Simulation summary

[r²SCAN+rVV10] α-cristobalite SiO2(101) with a single-silanol density of 4.9 nm⁻², band of the O-H stretch of OH bonded to Si (one mode per cell) at the reacting site after the step O-HfBr3* + H → O-HfBr2* + HBr (earlier: HfBr4 binds at O-H and loses Br as HBr), 1.6 nm² cell (remark: such values missed their lab check in r2SCAN+rVV10; the product may have lower forms): harmonic wavenumber = 3817 cm-1, anharmonic wavenumber (Morse estimate) = 3630 cm-1, harmonic wavenumber with D in place of H = 2780 cm-1
[DD-PBE0 on HSE06 geometries] 4H-carborundum (P63mc, no. 186), C_Si–P_Si pair, 4H polytype, charge 0, spin 1/2, on the quasi-cubic site of Si and the quasi-cubic site of Si, about C1 symmetry, nucleus: P with 4 C at 1.71 to 1.84 Å, part of the defect, 3.53 Å from the atom with the most spin (remark: this charge is never the stable one; the isotropic part lacks core polarization): isotropic ³¹P hyperfine coupling a = -7.42 MHz, axial ³¹P hyperfine coupling b (A∥ = a + 2b) = -0.50 MHz
[PW6B95-D3(BJ)//ωB97X-D3(BJ)] gas-phase oxidative addition Rh(EtCp) + SiHCl3 → RhH(SiCl3)(EtCp) (remark: the same calculation in ωB97M-V missed its lab check on transition metals' reaction enthalpies; an atom bridges the metal and another atom in the product): reaction enthalpy at 298 K = -218.8 kJ/mol
[HSE06] interstitial O defect in the near-interface region of a SiO2/4H-SiC(11-20) stack, 0.0 Å into the amorphous SiO2 from interface 1, bonded to 3 Si at charge +2, bonded to 2 Si at charge -2 (remark: one site in one model; one charge is only metastable; the defect moves or rebonds away from this site; this method missed its lab check; includes rebonding): vertical level above valence band of 4H-SiC (charge -1 to 0) = 0.21 eV, relaxation energy after the vertical transition (charge -1 to 0) = 3.32 eV, mass-weighted displacement ΔQ between the charge states (0/-1) = 14.9 amu^½ Å